Computed values

At the RPBE//rev-vdW-DF2 level, the reaction Ir(acac)3(g) + 5/4 CH3OH(g) → Ir(s) + 4 CH3CHO(g) + 5/2 C2H4(g) + 13/4 CO(g) (acac: acetylacetonate) (remark: this method missed its lab check, putting depositions too far uphill) shows a reaction energy (electronic) of 3.89 eV, a reaction free energy ΔG(T = 200 °C, p$_i$ = 1 bar for each gas) of -2.95 eV, a reaction free energy ΔG(T = 300 °C, p$_i$ = 1 bar for each gas) of -4.21 eV and a reaction free energy ΔG(T = 400 °C, p$_i$ = 1 bar for each gas) of -5.46 eV.

According to ωB97M-V//ωB97X-D3(BJ), gaseous SbCl3(thf) (name: trichloro(tetrahydrofuran)antimony) (remark: not checked against measurements) has a vertical ionization potential of 9.86 eV, an adiabatic IP of 9.09 eV, a VEA of 0.12 eV, an adiabatic electron affinity (anion is a weakly bound complex of fragments) of 1.72 eV and a vertical detachment energy of the anion (weakly bound fragments) of 3.81 eV.

According to rev-vdW-DF2, Si$_2$H$_6$ adsorbed on Ru/Si-terminated CsCl-type RuSi(110) precovered with 12.3 F per nm² (surface cell area 0.97 nm²) (remark: the surface itself rearranges; the layer rearranges into a lower form than its reference; an adsorbed state may be short-lived; it may split as it lands; the layer has a lower arrangement that the search missed; may include a further rebuilding of the surface) has a net Bader charge of the adsorbate of 0.09 e, a work-function difference between the surface with and without the adsorbate of -0.42 eV and a highest harmonic wavenumber of the adsorbate of 2192 cm^-1.

At the LAK ΔSCF on r2SCAN geometries level, a Zn atom (neighbours O at 1.87, 1.95 and 2.12 Å; H at 1.71 Å; nearest metal In at 2.88 Å; 1.71 Å from the defect) at an O vacancy holding one H (charge +1; as H on metal; the missing O was bonded to 2 In and 2 Zn; nearest metals Zn at 1.9 Å, In at 2.1 Å, In at 2.2 Å, Zn at 2.3 Å and Zn at 3.0 Å) in a-InZnO (In:Zn = 1:1) (remark: not checked against measurements; a learned potential made the glass; without the cell's charged background, about 0.2 eV higher per unit of positive charge) shows a Zn 2p core-level binding energy shift relative to the Zn average in the defect-free film of 0.37 eV.

At the G0W0@ωB97X-D3(BJ)//ωB97X-D3(BJ) level, gaseous OsCl4 (name: osmium tetrachloride) (remark: not checked against measurements; a ground state's spin is unsure) shows a binding energy of the occupied level numbered 19 from the HOMO, degenerate sets counted once of 15.7 eV, a binding energy of the occupied level numbered 20 from the HOMO, degenerate sets counted once of 25.3 eV and a binding energy of the occupied level numbered 21 from the HOMO, degenerate sets counted once of 25.9 eV.

According to optB88-vdW on rev-vdW-DF2 geometries, an ordered monolayer of the alcohol C10H5F17O (R-OH → RO* + H*, R = 1H,1H,2H,2H-perfluorodecyl, H* on a surface anion) on bare MgO(100) (3.79 molecules per nm², 2 per cell) (remark: not checked against measurements; protons moved, so the layer isn't quite the equation's product) has a SAM formation energy per molecule vs the unfunctionalized surface and gas-phase precursor (negative if exothermic) of -1.97 eV.

According to harmonic transition-state theory on optB88-vdW//rev-vdW-DF2, the reaction AlCpCl2* → AlCpCl* + Cl* on Al-terminated NiAl(100) (remark: the same calculation in rev-vdW-DF2 missed its lab check on barriers) has a log10 γ at 300 °C, γ = reaction probability per gas-surface collision of 0.0.

According to r2SCAN+rVV10, rutile TiO2 with 1 Zn for Ti and 1 W for Ti in 16 formula units (lowest arrangement found, stress-free, space group Fmm2, the ideal rutile cell's axes a ≤ b) (remark: this method missed its lab check; undoped rutile TiO2 comes out much too soft) has a polar soft-mode frequency ω$_{SM}$ along a of 43 cm^-1, a soft-mode frequency ω$_s$ in the b direction of 43 cm^-1, a frequency of the soft mode polarized along c of 57 cm^-1, a fractional soft-mode contribution to ε$_{ion}$ along a of 0.32, a soft-mode fraction of the ionic dielectric constant along b of 0.32 and a proportion of the ionic dielectric response along c arising from the soft phonon of 0.46.

At the HSE06-D3(BJ)//r2SCAN+rVV10 level, the ligand transfer O* + SiF4 → O-SiF3* + F*, which hands F to a top Si atom (originally bonded to 4 O) on a-SiO$_2$, 1.4 free OH per square nanometre (1.45 nm² surface cell) (remark: not checked against measurements; one patch of a glass that a learned potential made; the site is in a strained three-membered ring; the surface is metastable, as it has a lower form) shows an adsorption energy before reaction (negative if bound) of -0.43 eV and a reaction energy ΔE$_r$ from the isolated reactants to the product of -1.90 eV.

According to rev-vdW-DF2, the MnSn(CO)$_5$Cl$_3$ crystal (P21/c molecular crystal with 8 formula units in the primitive unit cell) (remark: this method missed its lab check on differences between like compounds; this functional's sublimation energies depend on the pseudopotentials) has an E$_{sub}$ (no ZPE or thermal corrections) of 99.9 kJ/mol, a Δ$_{sub}$H at 298 K of 94.1 kJ/mol, an energy cost of breaking up the lattice into free molecules without geometry relaxation of 103.4 kJ/mol and a ΔE$_{relax}$ (isolated molecule, crystal geometry → optimized geometry) of -3.5 kJ/mol.

According to harmonic transition-state theory on RPBE//rev-vdW-DF2, the reaction MoOCl4* → MoOCl3* + Cl* on Mo(321) precovered with 7.2 Cl per nm² (1.11 nm² cell) (remark: an adsorbed state may be short-lived; it may split as it lands; the saddle has no imaginary mode on a rigid slab; the layer rearranges into a higher form than its reference, and a lower one may exist; may be too fast, as any rise to the separated fragments isn't counted; the reactant is unbound in this method, so this means little) has a log10(k$_1$/s⁻¹), forward step, T = 200 °C of 11.2, a log10(k$_1$/s⁻¹), forward step, T = 300 °C of 11.6 and a log10(k$_1$/s⁻¹), forward step, T = 400 °C of 11.8.

According to HISS, Zn on Si's site in zinc-blende SiGe in F-43m (an ordered alloy, net spin 1 μB at charge -1 and 0 μB at charge -2) has a ΔQ in the one-dimensional configuration coordinate diagram (-1/-2) of 1.82 amu^½ Å and a ΔR$_{max}$ between charge states -1 and -2 of 0.10 Å.